## AsMnOZn (space group P4/nmm, tetragonal)
HSE results
maximum site-projected spin moment: 4.011 Bohr magnetons

## intermetallic MoPt8 (space group I4/mmm, tetragonal), (100) face, t_film = 8.3 Å
GGA-PBEsol results
work function Φ: 5.44 eV